| compound | system | method | remark | result |
|---|---|---|---|---|
| ligand redistribution IrCl3(g) + Zn(C2H5)2(g) → Ir(C2H5)Cl2(g) + Zn(C2H5)Cl(g) | - | ωB97X-D3(BJ) | - | Zn-Cl distance (new bond in the second product) 2.11 Å; Zn-Cl Mayer bond order (new bond in the second product) 1.02; Hirshfeld charge on the Zn in the second product 0.50 e |
| the gas-phase dissociative ionization e⁻ + Nb(OH)4 → Nb(OH)3 + OH⁺ + 2 e⁻ | - | r2SCAN-D4//ωB97X-D3(BJ) | not checked against measurements; a ground state's spin is unsure | thermochemical threshold energy at 0 K 17.73 eV |
| dissociative electron capture by gaseous ZrCl(NH2)2 to give Zr(NH2)2 + Cl⁻ | - | B2GP-PLYP-D3(BJ)//ωB97X-D3(BJ) | not checked against measurements; a ground state's spin is unsure | thermochemical threshold energy at 0 K 2.04 eV |
| a-TiO2 (4.1 OH/nm²) | reaction MoCl5 → MoCl4* + Cl* at a full inhibitor layer of trimethoxy(propyl)silane (bound by Si(nPr)(OMe)3 + H* → SiC5H13O2* + CH4O; 2.0 per nm²), 1.46 nm² cell, gas at 10 Pa | transition-state theory on HSE06-D3(BJ)//r2SCAN+rVV10 | not checked against measurements; from a constrained structure, not a true saddle; one patch of a glass that a learned potential made; the product can fall back, so it assumes a further step that takes 1 s; the true top may be higher; with estimated vibrations | log10 of the net rate per site in s⁻¹, ignoring competing reactions (250 °C) 3.6; log10 of the net rate per site in s⁻¹, ignoring competing reactions (400 °C) -0.2; log10 of the net rate per site in s⁻¹, ignoring competing reactions (550 °C) -2.7 |
| reaction Ir(CH2CHCH2)(CO)3(g) → Ir(s) + 1/2 CH3CHCH2(g) + 1/2 CH2CCH2(g) + 3 CO(g) | - | ωB97M(2) with measured sublimation enthalpies | the same calculation in ωB97M-V missed its lab check | reaction enthalpy at 298 K 2.31 eV |
| amorphous 1:3:2 indium-gallium-zinc oxide | Zn atom (neighbours O at 1.93, 2.02, 2.03 and 2.32 Å; H at 1.82 Å; nearest metal Ga at 2.96 Å; 1.82 Å from the defect) at an O vacancy holding one H (charge 0; as H on metal; the missing O was bonded to 1 In, 1 Ga and 1 Zn; nearest metals Zn at 1.8 Å, Ga at 1.8 Å, In at 2.5 Å, Ga at 3.1 Å and Zn at 3.2 Å) | HSE06 on r2SCAN geometries | not checked against measurements; a learned potential made the glass; the isotropic part lacks core polarization; this form is never the stable one in HSE06 | isotropic ⁶⁷Zn hyperfine coupling 28.1 MHz; principal ⁶⁷Zn hyperfine value (smallest in size) 26.2 MHz; principal ⁶⁷Zn hyperfine value (middle in size) 26.7 MHz; principal ⁶⁷Zn hyperfine value (largest in size) 31.6 MHz |
| a shorted capacitor of polar (Pca21) Hf0.5Zr0.5O2 (111) between Ru(0001) electrodes | 6 cation planes thick, ordered alloy, at -2% biaxial strain, hcp Ru strained to fit the film, abrupt single-domain model, polarization counted from cubic fluorite | LDA on r2SCAN+rVV10 geometries | the same calculation in HSE06 missed its lab check | electron barrier (interface that the polarization points away from) 1.49 eV; electron barrier (interface that the polarization points toward) 1.70 eV; hole barrier (interface that the polarization points away from) 2.52 eV; hole barrier (interface that the polarization points toward) 2.31 eV |
| reaction Co(tmeda)Cl* + AlH(CH3)2Cl* → Co(tmeda)(CH3)Cl* + AlH(CH3)Cl* on Al/Co-terminated CoAl(110) | tmeda: tetramethylethylenediamine | rev-vdW-DF2 | this method missed its lab check; only an estimate, as no saddle converged | activation barrier from the separately adsorbed reactants 1.09 eV |
| amorphous InGaZnO4 (cooled at 3 K/ps) | O atom (bonded to 1 In, 1 Ga and 2 Zn; to 1 Ga and 2 Zn without the defect; 3.85 Å from the defect) at an O vacancy (charge +2; the missing O was bonded to 3 Ga; nearest metals Ga at 1.7 Å, Ga at 2.1 Å, Ga at 2.7 Å, Ga at 2.7 Å and In at 3.3 Å) | HSE06 on r2SCAN geometries | such values missed their lab check; a learned potential made the glass; includes a lasting rearrangement of the glass | quadrupole coupling C_Q of ¹⁷O 2.85 MHz |
| extra Ca atom in amorphous sp²-bonded BN | charge 0, mean over cells | PBEsol on r2SCAN geometries | not checked against measurements; the glass is a bond-switching model; the guest binds to a flaw of the glass in some cells; a lower path may be missing | barrier to migrate 10 Å from its lowest site 2.74 eV |
| zb-AlN:La with La on 25% of cation sites | stress-free, one quasi-random Al36La12N48 cell | r2SCAN+rVV10 | - | effective coordination number of Al 3.9; mean bond length of Al 1.923 Å; effective coordination number of La 4.0; mean bond length of La 2.353 Å; effective coordination number of N 3.2; mean bond length of N 1.935 Å |
| cyclo[C(O)CCHCH2CCHCHCH2]_ads → cyclo[CCCH2CHCHCCH2CH]_ads + O_ads at the rhodium (211) surface | - | harmonic transition-state theory on RPBE//rev-vdW-DF2 | - | log10 of the forward rate constant in s⁻¹ (200 °C) 3.7; log10 of the forward rate constant in s⁻¹ (300 °C) 5.3; log10 of the forward rate constant in s⁻¹ (400 °C) 6.4; log10 of the backward rate constant in s⁻¹ (300 °C, per site at unit coverages) 4.1 |
| gas-phase abstraction Ru(acac)2(CO)2 + H → Ru(CH3C(O)CHC(CH2)O)(acac)(CO)2 + H2 | acac: acetylacetonate | PW6B95-D3(BJ)//ωB97X-D3(BJ) | the same calculation in ωB97M-V missed its lab check on transition metals' reaction enthalpies | reaction enthalpy at 298 K -42.9 kJ/mol |
| amorphous 4:2:3 indium-gallium-zinc oxide | In atom (bonded to 6 O at 2.11 to 2.34 Å), defect-free, quenched sample 4 | DFT-r2SCAN | such values missed their lab check, which had only other elements; a learned potential made the glass | quadrupole coupling C_Q of ¹¹⁵In 93 MHz; field-gradient asymmetry η 0.54 |
| Pca2₁ Hf0.5Zr0.5O2 with Sc on 12.5% and Ta on 12.5% of the cation sites | stress-free, one quasi-random Hf12Zr12Sc4Ta4O64 cell, uniform polarization reversal with oxygen crossing the cation planes, through Pbcm | DFT-r2SCAN | the same calculation in r2SCAN+rVV10 missed its lab check; real films switch at far lower fields | intrinsic coercive field from the path's steepest slope (forward) 17.8 MV/cm; intrinsic coercive field from the path's steepest slope (backward) 17.0 MV/cm |
| a-InZnO (In:Zn = 1:5) | O atom (neighbours Zn at 2.03 Å (which has 4 O), In at 2.15 Å (5 O), In at 2.21 Å (5 O), In at 2.28 Å (6 O); 2.7 Å from the defect) at an O vacancy (charge 0; the missing O was bonded to 1 In and 3 Zn; nearest metals Zn at 1.7 Å, Zn at 1.8 Å, Zn at 2.1 Å, In at 2.2 Å and Zn at 2.9 Å) | r2SCAN ΔSCF | not checked against measurements; a learned potential made the glass; it may ionize in a larger cell | core-level O 1s binding-energy shift (relative to its element's mean in the defect-free film) 0.13 eV |
| free-standing (001) slab of polar orthorhombic (Pca21) ZrO2 with 6 cation layers | polar axis c, 1×2 cell, with 2 × (OH⁻ added on the positive face and H⁺ added on the negative face), doped with 1 Ti for Zr per 53 Å² cell, dopants in the middle layers | r2SCAN+rVV10 | not checked against measurements; sensitive to the arrangement of H; its sign can depend on which middle layer the dopants took | change on doping in the vacuum-level step (polarization's positive face minus polarization's negative face) 0.04 eV |
| gas-phase dissociative ionization e⁻ + InMe(nPr) → In(nPr) + CH3⁺ + 2 e⁻ | - | PBE0-D3(BJ)//ωB97X-D3(BJ) | not checked against measurements | thermochemical threshold energy at 0 K 11.17 eV |
| W(100) with one top-layer W atom replaced by In | - | BEEF-vdW on rescaled rev-vdW-DF2 geometries | the same calculation in rev-vdW-DF2 missed its lab check on pure metals | substitution energy (In taken from gaseous InH3 minus 3/2 H2, W returned to solid W) -3.41 eV; segregation energy (from the like site 4.6 Å deep, negative if this site is favored) -3.78 eV |
| isolated neutral Si–Pt diatomic system | lowest electronic state found, relative to the separate atoms | scalar-relativistic Hartree-Fock | not checked against measurements; lacks spin-orbit coupling, which matters here | interaction energy (0.9 Å apart) 197.8 eV; interaction energy (1 Å apart) 123.2 eV; interaction energy (1.1 Å apart) 76.31 eV; interaction energy (1.2 Å apart) 47.11 eV; interaction energy (1.3 Å apart) 28.76 eV; interaction energy (1.4 Å apart) 16.82 eV |
| gas-phase RhO(OH)⁺ production via e⁻ + RhO(OH)2 → RhO(OH)⁺ + OH + 2e⁻ | - | CCSD(T)//ωB97X-D3(BJ) | not checked against measurements; some of this molecule's thresholds have a large triples correction; spin-contaminated | thermochemical threshold energy at 0 K 12.48 eV |
| tetragonal (P42/nmc) phase of HfO2 doped with Al on 6.25% of cation sites, with 1.56% of the O sites vacant for charge compensation | stress-free, one quasi-random Hf30Al2O63 cell | HSE06 on r2SCAN+rVV10 geometries | the same calculation in r2SCAN+rVV10 missed its lab check; the tetragonal cell is distorted, and is tetragonal only on average | energy relative to the polar Pca21 phase 15.7 meV per formula unit |
| amorphous 5:1:3 indium-gallium-zinc oxide | Zn atom (bonded to 4 O at 1.86 to 2.10 Å), defect-free, quenched sample 4 | DFT-r2SCAN | such values missed their lab check; a learned potential made the glass | quadrupole coupling C_Q of ⁶⁷Zn -28.2 MHz; field-gradient asymmetry η 0.17 |
| CH3C(CH2)NC(ads) → CH2C(CH2)NC(ads) + H(ads) on NiSi(111) with mixed Ni/Si termination | - | optB88-vdW//rev-vdW-DF2 | the same calculation in rev-vdW-DF2 missed its lab check; the surface itself rearranges; the barrier may be far too high, as the path may not begin at the reactant's lowest pose | activation barrier from the adsorbed reactant 1.27 eV |